DFT results

reaction Ni(dmap)2* → Ni(dmap)* + dmap* on Ni/Si-terminated NiSi(111), dmap: 1-dimethylamino-2-propoxide by r2SCAN+rVV10//rev-vdW-DF2 (remark: this method puts whole depositions too far uphill) => reaction energy E_rxn, non-interacting separate adsorbates -1.25 eV
O_i in a-InGaZnO4, at a site where it rests at charge 0 as a peroxide ion, with O bonded to In at 2.22 Å, and O bonded to Ga at 1.92 Å, Ga at 2.08 Å, In at 2.39 Å by DD-PBE0 (remark: a learned potential made the glass; not checked against measurements, and a related check on crystals missed; a single hole may be bound too weakly; one site in one model; a lower form exists; includes a lasting rearrangement of the glass) => (1-/2-) charge transition level below the CBM 1.74 eV, (1-/2-) charge transition level above the VBM 1.86 eV
t-ZrO2 (101) slab in vacuum (P42/nmc, 6 cation layers), indexed on a 3.6 × 3.6 × 5.2 Å cell, with 2 H2O taken up on each face, doped with 2 N for O and 1 O vacancy per 45 Å² cell, dopants in the outermost cation layer by LDA on r2SCAN+rVV10 geometries (remark: the same calculation in r2SCAN+rVV10 missed its lab check) => segregation energy relative to the middle of the film (negative if favorable) -1.736 eV per N
unmodified platinum (111), ordered monolayer of the sulfonic acid C12H26O3S (R-SO3H → RSO3* + ½ H2, R = dodecyl), Γ = 4.28 molecules nm⁻², 2/cell by r2SCAN+rVV10 on rev-vdW-DF2 geometries (remark: not checked against measurements; includes a rearrangement of the surface) => energy of reaction per attached molecule starting from the unfunctionalised substrate and the gas (negative if downhill) -1.63 eV
wurtzite aluminium nitride, N-Sc pair (N_i–Sc_Al), charge +2, spin 1/2, about Cs symmetry, nucleus: Sc with 6 N at 2.00 to 2.34 Å, part of the defect, 2.33 Å from the atom with the most spin by DD-PBE0 on HSE06 geometries => spin-up minus spin-down electron count in the atom's Voronoi cell 0.019 electrons
oxygen-vacancy–nitrogen complex near the interface of HfO2-capped GaN(0001), a-HfO2/GaN(0001) Ga-face, interface 1, 0.8 Å into the a-HfO2 by DFT (r2SCAN) (remark: one site in one model; a metastable level in HSE06; includes a wider rearrangement of the stack; the same calculation in HSE06 missed its lab check) => Fermi level position above the GaN VBM where the stable charge state changes between +1 and 0 0.78 eV, Fermi level position above the GaN VBM where the stable charge state changes between 0 and -1 0.47 eV
hexagonal cadmium(II) selenide, Sc at the Cd position, at the chemical-potential limit giving the lowest formation energy, Δμ(Sc) = -2.78 eV, Δμ(Cd) = 0 eV (elemental references) by r2SCAN+rVV10 with HSE06 band edges + a hydrogenic model with r2SCAN's band mass (remark: not checked against measurements) => formation energy in the 0 charge state with the Fermi level at the valence band maximum 0.90 eV
O/H-Ge(111) (one H atop every surface Ge, 2.4 O per nm²), reaction H2O(g) → O(surface) + H2(g), 1.25 nm² surface cell by RPBE//r2SCAN+rVV10 (remark: r2SCAN+rVV10 missed its lab check on metals) => mean reaction energy between zero coverage and this coverage 0.05 eV
single Ge vacancy in the near-interface region of GeO2 on (001)-oriented Ge, 3.5 Å on the Ge side of interface 1, site bonded to 4 Ge atoms by hybrid DFT (HSE06) (remark: one site in one model) => total spin magnetic moment (q = +1) 1 μ_B, shortest Ge···Ge separation across the vacancy, charge state +1 2.94 Å, largest local magnetic moment by Hirshfeld analysis, on Ge, charge state +1 0.46 μ_B
inward diffusion of O on Mo/Si-terminated MoSi2 (110) (tetragonal), most weakly bound O adatom at a coverage of 5.6 atoms/nm² (3 per cell), the rest remaining adsorbed, from its most stable surface site to its most stable subsurface site within 2.15 Å of the surface by BEEF-vdW on rescaled rev-vdW-DF2 geometries (remark: not checked against measurements; the saddle leads to a state with another adatom moved) => overall classical barrier height (ZPE excluded) 1.95 eV
OsAl (space group Pm-3m), Cl at a vacancy of Os near Os on Al's site by DFT-PBEsol (remark: not checked against measurements) => formation energy relative to that of Cl on Al's site -0.31 eV
transition state in the aqueous cleavage of the Cd-S bond of Cd(OH)(H2O)2-SH (a cluster model of CdS) by H3PO4, 3 further explicit waters, etchant at 1 mol/L, direct path with no adduct; at this point: 2 Cd-O bonds form and Cd-S breaks by B3LYP-D4/C-PCM => length of the Cd–S bond to the leaving group 3.194 Å, magnitude of the imaginary vibrational frequency 85 1/cm
the reaction Si2Cl6* → SiCl2SiCl3* + Cl* on Si-terminated TaSi2(10-12) precovered with 5.2 I per nm², 1.53 nm² cell by RPBE//rev-vdW-DF2 (remark: the saddle has no imaginary mode on a rigid slab) => E_TS − E(gas-phase reactant) 2.77 eV
an O dangling bond (backed by two Hf) with F in place of the O near the interface of amorphous HfO2 on monolayer WS2, 1.5 Å into the amorphous HfO2 from interface 2 by HSE06+D3(BJ) (remark: one site in one model) => total spin magnetic moment (q = 0) 0.00 μ_B, shortest bond length of the F atom, to Hf, charge state 0 2.162 Å, IAO atomic charge of F for the defect in charge state 0 -0.53 e
corundum (aluminum(III) oxide), Y-Y pair (Y_Al–Y_Al), charge +2, spin 1, about C1 symmetry, nucleus: Y with 9 O at 2.04 to 2.91 Å, part of the defect, 6.14 Å from the atom with the most spin by PBEsol on HSE06 geometries (remark: the isotropic part lacks core polarization) => ⁸⁹Y Fermi contact coupling a_iso 1.32 MHz, ⁸⁹Y dipolar hyperfine coupling constant T (A∥ = A_iso + 2T) -0.71 MHz
freestanding (111)-oriented monoclinic HfO2 (P21/c) thin film with a thickness of 6 cation layers, clean surfaces, 2 Y substituting for Hf and 1 O vacancy per 49 Å² cell, dopants in the surface cation layer by PBEsol on r2SCAN+rVV10 geometries (remark: the same calculation in r2SCAN+rVV10 missed its lab check) => segregation energy relative to the middle of the film (negative = favorable) -0.939 eV per Y
the aqueous cleavage of the Ge-Si bond of Ge(OH)-Si at a corner of a ten-atom cage cut from silicon and capped with H, as on a (111) face, with Si elsewhere (a cluster model of SiGe) by F⁻, 3 further explicit waters, etchant at 1 mol/L, direct path with no adduct by ωB97M-V/C-PCM//B3LYP-D4 (remark: this method missed its lab check; ωB97M-V's barriers for Ge and SiGe are far above those from measured etch rates) => activation free energy at 25 °C (largest rise from the reactants or any earlier minimum) 145.4 kJ/mol, log10 of the reaction rate per bond in 1/s from the Eyring equation at 25 °C with 1 M etchant -12.7
the reaction Ru(CH3CH(CH2)CH3)Cl3* + H* → RuCl3* + CH3CH(CH3)CH3* on Al/Ru-terminated RuAl(110) by harmonic transition-state theory on r2SCAN+rVV10//rev-vdW-DF2 (remark: the same calculation in rev-vdW-DF2 missed its lab check on barriers; the slab's lower magnetic state isn't used) => common logarithm of the rate constant of the forward reaction in s⁻¹ per site, at 200 °C and unit coverages 1.3, common logarithm of the rate constant of the forward reaction in s⁻¹ per site, at 300 °C and unit coverages 3.5, common logarithm of the rate constant of the forward reaction in s⁻¹ per site, at 400 °C and unit coverages 5.0, log10(k_rev/s⁻¹) at 300 °C, per site at unit coverages 9.0
gas-phase dissociative electron attachment e⁻ + IrCp(vtms)(CO) → IrCp(CO)⁻ + SiMe3(vinyl), vtms: vinyltrimethylsilane by B2GP-PLYP-D3(BJ)//ωB97X-D3(BJ) (remark: not checked against measurements) => thermochemical onset at 0 K 1.24 eV
4H-carborundum (space group P6_3mc, no. 186), N-N pair (N_i–N_C), C site with quasi-cubic stacking, spin magnetic moments of 1 μB in the +1 charge state and 0 μB in the 0 charge state, with the 0 state in a metastable atomic configuration by DD-r2SCAN (remark: it has rearranged away from the named sites; such values missed their lab check) => vertical emission energy for radiative capture of an electron by the defect in charge state +1 0.75 eV, E_opt (vertical), electron photoionization to the conduction band from charge 0 3.03 eV, vertical photoluminescence energy for hole capture at charge 0 0.47 eV, vertical excitation energy from the VBM to the defect level, initial charge state +1 2.75 eV
zinc cluster (n = 6) on a bare TiC(100) substrate, lowest-lying isomer found, unreacted with the support by r2SCAN+rVV10 (remark: this method missed its lab check; a larger cell may hold a lower, longer shape) => −E_form per atom of the adsorbed cluster, relative to isolated adatoms (positive = stable) 0.89 eV, energy to remove one atom from the cluster as an isolated adatom 0.93 eV, formation energy per atom with respect to bulk metal 0.37 eV, per-atom atomisation energy of the adsorbed cluster into gas-phase atoms, leaving the clean slab 1.32 eV, energy required to break up into separate 4- and 2-atom clusters on the surface 0.95 eV, energy required to break up into separate 3- and 3-atom clusters on the surface 0.91 eV
aqueous cleavage of the Sn-O bond of Sn(OH)3-OIn(OH)2(H2O) (a cluster model of an oxide of In, Ga, Zn or Sn, such as IGZO or ITO) by acid hydrolysis with H3O⁺, 1 M etchant, +3 explicit H2O, hydrolytic cleavage by ωB97M-V/SMD//B3LYP-D4 (remark: this method missed its lab check; includes the metal's uptake of water; the metal may hold too few waters; forms with a further bridge, which can be much lower, were left out) => free energy of the pre-reaction complex with respect to the isolated reactants at 25 °C -128.9 kJ/mol, Gibbs free energy of the TS relative to separated reactants, Sn-O cleavage with H transfer, at 25 °C -72.4 kJ/mol, G(product complex) − G(separated reactants) at 25 °C -95.9 kJ/mol
unmodified aluminum (111), ordered monolayer of the carboxylic acid C9H18O2 (R-COOH → RCOO* + ½ H2, R = octyl), Γ = 4.84 molecules nm⁻², 1/cell by r2SCAN+rVV10 on rev-vdW-DF2 geometries (remark: this kind of calculation missed its lab check; such changes were mostly too negative; a thicker slab binds a little more weakly) => work function change upon coating -2.07 eV
amorphous Ga-Zn oxide (Ga:Zn = 1:5), Zn atom (neighbours O at 2.00 and 2.08 Å; H at 1.72 Å; nearest metal Zn at 2.65 Å; 1.62 Å from the defect) at an O vacancy holding one H (charge -1; as H on metal; the missing O was bonded to 4 Zn; nearest metals Zn at 1.6 Å, Zn at 1.8 Å, Zn at 1.8 Å, Zn at 2.5 Å and Zn at 3.4 Å) by DFT (r2SCAN) (remark: not checked against measurements; a learned potential made the glass; metals trap two of the electrons, and in HSE06 such forms are almost never as stable as charge +1; without the cell's charged background, about 0.2 eV higher per unit of positive charge; with the core hole its sign may differ) => initial-state Zn 1s core-level binding energy shift relative to the Zn average in the defect-free film 0.93 eV, initial-state zinc 1s core-electron binding energy minus that of the same atom without the defect 0.43 eV